Computed values

Calculations on a substitutional gadolinium impurity at the barium site (GdBa) in tetragonal BaTiO3 (under the most favourable growth conditions for the dopant, Δμ_Gd = -1.69 eV and Δμ_Ba = -1.16 eV relative to the elemental phases) with r²SCAN with HSE06 band edges + a hydrogenic model with r²SCAN's band mass (remark: the perfect host is probably unstable at 0 K; the guest's 4f shell is frozen; not checked against measurements) yield a defect formation energy of the 0 charge state for EF at the valence band edge of 0.17 eV.

Calculations on the phosphorus interstitial (P_{i}) in cubic MgZn3Se4 (P-43m, no. 215) (chemically ordered alloy, elemental reservoirs (Δμi = 0 for all species)) with HSE06 (remark: a lower state may be missing; the guest may have taken a host atom's site; not checked against measurements) yield a defect formation energy of the +3 charge state for EF at the valence band edge of 1.05 eV.

With r²SCAN with HSE06 band edges, we obtain for Se on P's site in InAlP2 (P-4m2) (in the growth that favours it most, with chemical potentials relative to the elements of -0.83 eV for Se and -0.22 eV for P) (remark: not checked against measurements) a defect formation energy of the +1 charge state for EF at the valence band edge of -0.81 eV and a formation energy with the Fermi level at midgap of 0.32 eV.

Calculations on substitutional lithium (LiGe) in Ge (under the most favourable growth conditions for the dopant, Δμ_Li = -0.6 eV and Δμ_Ge = 0 eV relative to the elemental phases) with r²SCAN with HSE06 band edges + a hydrogenic model with r²SCAN's band mass (remark: an unsure finite-size correction; not checked against measurements) yield a defect formation energy of the 0 charge state for EF at the valence band edge of 2.78 eV.

Calculations on As on Cd's site in zinc-blende CdTe (F-43m) (in the growth that favours it most, with chemical potentials relative to the elements of 0 eV for As and -1.02 eV for Cd) with r²SCAN+rVV10 with HSE06 band edges (remark: not checked against measurements) yield a defect formation energy of the +1 charge state for EF at the valence band edge of 0.42 eV, a defect formation energy of the -1 charge state for EF at the valence band edge of 3.11 eV and a formation energy with the Fermi level at midgap of 1.21 eV.

Calculations on C on F's site in CaF2 (Fm-3m) (with the pure elements as reservoirs) with HSE06 (remark: an unsure finite-size correction; not checked against measurements) yield a defect formation energy of the +5 charge state for EF at the valence band edge of -6.84 eV.

Calculations on a substitutional boron impurity at the tellurium site (BTe) in tellurantimony (Sb2Te3) (Wyckoff position 6c, coordinated by 3 Sb at an average distance of 3.00 Å, most favourable growth conditions, Δμ_B = 0 eV and Δμ_Te = -0.22 eV relative to the elemental phases) with r²SCAN+rVV10 with HSE06 band edges (remark: an unsure finite-size correction; not checked against measurements) yield a defect formation energy of the +1 charge state for EF at the valence band edge of 3.23 eV, a defect formation energy of the -1 charge state for EF at the valence band edge of 2.65 eV and a formation energy with the Fermi level at midgap of 2.44 eV.

Calculations on a substitutional platinum impurity at the molybdenum site (PtMo) in rhombohedral MoS2 (under the most favourable growth conditions for the dopant, Δμ_Pt = -1.33 eV and Δμ_Mo = -2.97 eV relative to the elemental phases) with r²SCAN+rVV10 with HSE06 band edges (remark: the defect may not keep this charge in a larger cell; not checked against measurements) yield a defect formation energy of the +2 charge state for EF at the valence band edge of 3.49 eV.

Calculations on Zn on Ga's site in GaAlSb2 (P-4m2) (an ordered alloy, in the growth that favours it most, with chemical potentials relative to the elements of 0 eV for Zn and -0.3 eV for Ga) with r²SCAN+rVV10 with HSE06 band edges + a hydrogenic model with r²SCAN's band mass (remark: not checked against measurements) yield a defect formation energy of the 0 charge state for EF at the valence band edge of 0.51 eV.

With r²SCAN with HSE06 band edges, we obtain for a substitutional silver impurity at the aluminum site (AgAl) in cubic Ga3AlP4 (P-43m, no. 215) (ordered alloy, at the chemical-potential limit that minimizes the defect formation energy, μ_Ag = 0 eV and μ_Al = -1.42 eV referenced to the elements) (remark: the defect may not keep this charge in a larger cell; not checked against measurements) a defect formation energy of the +2 charge state for EF at the valence band edge of 2.97 eV.

Calculations on interstitial Mo in Al8SbAs7 (F-43m) (an ordered alloy, in the growth that favours it most, with chemical potentials relative to the elements of -0.16 eV for Mo) with r²SCAN with HSE06 band edges (remark: a lower state may be missing; an unsure finite-size correction; not checked against measurements) yield a defect formation energy of the +3 charge state for EF at the valence band edge of 1.95 eV.

With r²SCAN+rVV10 with HSE06 band edges, we obtain for B on Te's site in Mg3CdTe4 (P-43m) (an ordered alloy, in the growth that favours it most, with chemical potentials relative to the elements of -0.04 eV for B and -1.03 eV for Te) (remark: an unsure finite-size correction; not checked against measurements) a defect formation energy of the +4 charge state for EF at the valence band edge of 3.13 eV and a defect formation energy of the -3 charge state for EF at the valence band edge of 11.89 eV.

Calculations on a substitutional tungsten impurity at the titanium site (WTi) in tetragonal PbTiO3 (using elemental reference phases for the atomic chemical potentials) with HSE06 (remark: a hybrid suits this metal reservoir poorly; not checked against measurements) yield a defect formation energy of the +2 charge state for EF at the valence band edge of -0.21 eV.

Calculations on C on Se's site in cristobalite-like GeSe2 (I-42d) (with the pure elements as reservoirs) with HSE06 (remark: not checked against measurements) yield a defect formation energy of the +2 charge state for EF at the valence band edge of 3.69 eV and a defect formation energy of the +1 charge state for EF at the valence band edge of 3.77 eV.

With HSE06, we obtain for a substitutional rhodium impurity at the lithium site (RhLi) in ferroelectric LiTaO3 (using elemental reference phases for the atomic chemical potentials) (remark: an unsure finite-size correction; a hybrid suits this metal reservoir poorly; not checked against measurements) a defect formation energy of the +5 charge state for EF at the valence band edge of -5.70 eV.

Calculations on the tantalum interstitial (Ta_{i}) in triclinic Ge4SeS3 (P-1, no. 2) (ordered alloy, at the chemical-potential limit that minimizes the defect formation energy, μ_Ta = -2.44 eV referenced to the element) with r²SCAN+rVV10 with HSE06 band edges (remark: a lower state may be missing; not checked against measurements) yield a defect formation energy of the +4 charge state for EF at the valence band edge of 2.05 eV, a defect formation energy of the +3 charge state for EF at the valence band edge of 2.36 eV, a defect formation energy of the +2 charge state for EF at the valence band edge of 3.12 eV, a defect formation energy of the +1 charge state for EF at the valence band edge of 3.90 eV, a defect formation energy of the 0 charge state for EF at the valence band edge of 4.82 eV and a defect formation energy of the -1 charge state for EF at the valence band edge of 5.75 eV.

Calculations on the silver interstitial (Ag_{i}) in cubic In3AlAs4 (P-43m, no. 215) (ordered alloy, at the chemical-potential limit that minimizes the defect formation energy, μ_Ag = 0 eV referenced to the element) with r²SCAN+rVV10 with HSE06 band edges + a hydrogenic model with r²SCAN's band mass (remark: a lower state may be missing; not checked against measurements) yield a defect formation energy of the 0 charge state for EF at the valence band edge of 1.69 eV.

With r²SCAN with HSE06 band edges, we obtain for W on Si's site in Si2CN4 (Aea2) (with chemical potentials relative to the elements of -1.76 eV for W and -2.98 eV for Si) (remark: the host itself is unstable; the chemical potentials are unsure; not checked against measurements) a defect formation energy of the +2 charge state for EF at the valence band edge of -0.70 eV, a defect formation energy of the +1 charge state for EF at the valence band edge of 0.73 eV, a defect formation energy of the 0 charge state for EF at the valence band edge of 3.47 eV, a defect formation energy of the -1 charge state for EF at the valence band edge of 7.80 eV, a defect formation energy of the -2 charge state for EF at the valence band edge of 12.14 eV and a formation energy with the Fermi level at midgap of 3.47 eV.

Calculations on a substitutional potassium impurity at the molybdenum site (KMo) in 2H-MoTe2 (P63/mmc, no. 194) (under the most favourable growth conditions for the dopant, Δμ_K = -2.11 eV and Δμ_Mo = -0.86 eV relative to the elemental phases) with r²SCAN+rVV10 with HSE06 band edges (remark: not checked against measurements) yield a defect formation energy of the +1 charge state for EF at the valence band edge of 5.21 eV, a defect formation energy of the 0 charge state for EF at the valence band edge of 5.33 eV, a defect formation energy of the -1 charge state for EF at the valence band edge of 5.67 eV, a defect formation energy of the -2 charge state for EF at the valence band edge of 6.41 eV and a formation energy with the Fermi level at midgap of 5.08 eV.

Calculations on a substitutional nickel impurity at the silicon site (NiSi) in zircon-type ZrSiO4 (using elemental reference phases for the atomic chemical potentials) with HSE06 (remark: a hybrid suits this metal reservoir poorly; not checked against measurements) yield a defect formation energy of the -3 charge state for EF at the valence band edge of 19.68 eV.

With r²SCAN with HSE06 band edges, we obtain for a substitutional phosphorus impurity at the arsenic site (PAs) in luzonite Ga3AlAs4 (P-43m, no. 215) (ordered alloy, at the chemical-potential limit that minimizes the defect formation energy, μ_P = -0.24 eV and μ_As = 0 eV referenced to the elements) (remark: not checked against measurements) a defect formation energy of the 0 charge state for EF at the valence band edge of 0.12 eV and a formation energy with the Fermi level at midgap of 0.12 eV.

Calculations on a substitutional silicon impurity at the sulfur site (SiS) in sphalerite (ZnS) (using elemental reference phases for the atomic chemical potentials) with HSE06 (remark: not checked against measurements) yield a defect formation energy of the -1 charge state for EF at the valence band edge of 6.96 eV and a defect formation energy of the -2 charge state for EF at the valence band edge of 9.57 eV.

With HSE06, we obtain for a substitutional sodium impurity at the yttrium site (NaY) in YAG (Y3Al5O12) (Ia-3d, no. 230) (using elemental reference phases for the atomic chemical potentials) (remark: a hybrid suits this metal reservoir poorly; not checked against measurements) a defect formation energy of the +2 charge state for EF at the valence band edge of 9.33 eV, a defect formation energy of the +1 charge state for EF at the valence band edge of 9.68 eV and a defect formation energy of the 0 charge state for EF at the valence band edge of 10.44 eV.

With r²SCAN+rVV10 with HSE06 band edges, we obtain for a substitutional nickel impurity at the arsenic site (NiAs) in monoclinic As2Te3 (Wyckoff 4i, first shell of 6 Te, mean neighbour distance 2.88 Å, at the chemical-potential limit most favourable to the defect (Ni: -0.86 eV, As: -0.02 eV, zero = pure element)) (remark: not converged with the cell's size; not checked against measurements) a defect formation energy of the -3 charge state for EF at the valence band edge of 3.66 eV.